DFT results

With r2SCAN, we obtain for TaPd24Cu2Zn10Al11 (P-3m1) a volume of 14.1 Å³/atom.